PBE run on GeMoO₅ in Pmn2₁ finished: average DOS within approximately ±0.4 eV of the Fermi level = 0.152 states/eV per atom
LDA run on Zr₄Pb₄C₅Ge₃ in P3m1 finished: average DOS within approximately ±0.4 eV of the Fermi level = 0.459 states/eV per atom
PBEsol run on ordered RuNiGe₀.₇₅Si₁.₂₅ in Pm finished: average DOS within approximately ±0.4 eV of the Fermi level = 0.333 states/eV per atom
PBE run on MnFeNi₂P₂ in Pmn2₁, -1% uniaxial deformation along [100] finished: average DOS within approximately ±0.4 eV of the Fermi level = 0.698 states/eV per atom, spin polarisation in the vicinity of the Fermi level = -51.49 %, maximum atom-resolved spin moment = 2.112 Bohr magnetons, energy relative to the unstrained structure = 0.619 meV/atom, stress along the uniaxial loading direction (positive for tension) = -1.719 GPa
r2SCAN+D3(BJ) run on Mo₃ReS₄Te₄ in Pm, +1.6% (001) biaxial strain finished: average DOS within approximately ±0.4 eV of the Fermi level = 0.333 states/eV per atom, energy relative to the unstrained structure = 6.766 meV/atom, average in-plane stress (tensile positive) = 3.111 GPa
WC run on Ta₂MoCo₉ in R3m finished: average DOS within approximately ±0.4 eV of the Fermi level = 0.987 states/eV per atom
rev-vdW-DF2 run on TaMoSn2S8 in Pmm2, -0.5% biaxial strain in the (010) plane finished: average DOS within approximately ±0.4 eV of the Fermi level = 0.442 states/eV per atom, energy relative to the unstrained structure = 0.388 meV/atom, average in-plane stress (tensile positive) = -0.456 GPa
LDA run on ordered GeS₁.₂₅Se₀.₇₅ in P3m1 finished: average DOS within approximately ±0.4 eV of the Fermi level = 0.204 states/eV per atom
r²SCAN run on Co₆TiSiGe₅ in P6mm finished: average DOS within approximately ±0.4 eV of the Fermi level = 0.650 states/eV per atom, spin polarisation in the vicinity of the Fermi level = -15.00 %, maximum atom-resolved spin moment = 1.061 Bohr magnetons
LAK run on PdAu in Fd-3m finished: average DOS within approximately ±0.4 eV of the Fermi level = 0.556 states/eV per atom
r²SCAN run on Zr₄CN₃ in Pmmm, 3 GPa finished: average DOS within approximately ±0.4 eV of the Fermi level = 0.288 states/eV per atom
PBE run on TiNb3Co8 in P-4m2 finished: average DOS within approximately ±0.4 eV of the Fermi level = 1.553 states/eV per atom, spin polarisation in the vicinity of the Fermi level = -7.72 %, maximum atom-resolved spin moment = 0.305 Bohr magnetons
LDA run on Mo₆Cu₇ in R-3m, +1% (0001) biaxial strain finished: average DOS within approximately ±0.4 eV of the Fermi level = 0.798 states/eV per atom, energy relative to the unstrained structure = 3.442 meV/atom, average in-plane stress (tensile positive) = 4.340 GPa
TPSS run on HfNbTi₂O₈ in Pmmm finished: average DOS within approximately ±0.4 eV of the Fermi level = 0.393 states/eV per atom
r²SCAN run on Au₂AgSn₃ in R-3c finished: average DOS within approximately ±0.4 eV of the Fermi level = 0.346 states/eV per atom
PBEsol run on Sn₅Ge in Cm, +3.6% (010) biaxial strain (remark: doubtful) finished: average DOS within approximately ±0.4 eV of the Fermi level = 0.144 states/eV per atom
PBE run on Sr₃Ru₂SnO₉ in Cmmm, -0.75% (001) biaxial strain finished: average DOS within approximately ±0.4 eV of the Fermi level = 0.304 states/eV per atom, spin polarisation in the vicinity of the Fermi level = -21.93 %, maximum atom-resolved spin moment = 1.437 Bohr magnetons, average in-plane stress (tensile positive) = -2.800 GPa
PBEsol run on CuNi₂O₃ in C2/m, -2.4% uniaxial deformation along [001] finished: average DOS within approximately ±0.4 eV of the Fermi level = 0.482 states/eV per atom, spin polarisation in the vicinity of the Fermi level = -9.14 %, maximum atom-resolved spin moment = 1.209 Bohr magnetons, energy relative to the unstrained structure = 2.516 meV/atom, stress along the uniaxial loading direction (positive for tension) = -3.428 GPa
PBEsol run on TiV₂NbO₈ in Cmmm, -1% uniaxial deformation along [100] finished: average DOS within approximately ±0.4 eV of the Fermi level = 0.453 states/eV per atom, spin polarisation in the vicinity of the Fermi level = 91.54 %, maximum atom-resolved spin moment = 1.318 Bohr magnetons
r²SCAN run on PtCo₄Al₇ in Pmmm finished: average DOS within approximately ±0.4 eV of the Fermi level = 0.483 states/eV per atom
LDA run on Si₇C₉ in Pmm2, 1.5 GPa finished: average DOS within approximately ±0.4 eV of the Fermi level = 0.062 states/eV per atom
GFN1-xTB (tight binding) run on TaWMo₂Se₈ in P-6m2 finished: average DOS within approximately ±0.4 eV of the Fermi level = 0.292 states/eV per atom
r²SCAN run on pyrite-type NiS2 in Pa-3 finished: average DOS within approximately ±0.4 eV of the Fermi level = 0.717 states/eV per atom
GFN1-xTB (tight binding) run on W₂MoReS₈ in Pmm2, +1.5% strain along [100], no Poisson relaxation (remark: doubtful: it relaxed to a cell whose proportions differ from the given one's by over 8%) finished: average DOS within approximately ±0.4 eV of the Fermi level = 0.210 states/eV per atom, energy relative to the unstrained structure = 1.554 meV/atom, stress along the uniaxial loading direction (positive for tension) = 2.056 GPa
PBEsol run on Cr₃WMo₂N₆ in Cm finished: average DOS within approximately ±0.4 eV of the Fermi level = 0.647 states/eV per atom
AM05 run on rhenium ditelluride (ReTe₂) in Pa-3 (remark: doubtful) finished: average DOS within approximately ±0.4 eV of the Fermi level = 0.987 states/eV per atom
optB88-vdW run on WTiMo2Se8 in Pmm2 finished: average DOS within approximately ±0.4 eV of the Fermi level = 0.355 states/eV per atom
PBE run on ordered Nb₀.₂₅Ta₀.₇₅O₂ in C2/m (remark: doubtful: the average over energy may be far from the value at the Fermi level itself, and can even change the other way) finished: average DOS within approximately ±0.4 eV of the Fermi level = 0.416 states/eV per atom
PBEsol run on ordered W₀.₅Mo₀.₅SiC₂ in P3m1, P3m1 ordering, 10% unlike pairs finished: average DOS within approximately ±0.4 eV of the Fermi level = 0.375 states/eV per atom, configurational energy relative to the ordered P3m1 structure containing 20% unlike pairs = 15.30 meV/atom
PBE run on TiAl₅ in P-3m1 finished: average DOS within approximately ±0.4 eV of the Fermi level = 0.547 states/eV per atom
PBE run on dicobalt germanide (Co₂Ge) in Pnma, -2.25% strain along [100], no Poisson relaxation finished: average DOS within approximately ±0.4 eV of the Fermi level = 1.014 states/eV per atom, spin polarisation in the vicinity of the Fermi level = -24.43 %, maximum atom-resolved spin moment = 0.712 Bohr magnetons, energy relative to the unstrained structure = 5.506 meV/atom, stress along the uniaxial loading direction (positive for tension) = -6.871 GPa
LDA run on GeGa₄Te₇ in P-3m1 finished: average DOS within approximately ±0.4 eV of the Fermi level = 0.467 states/eV per atom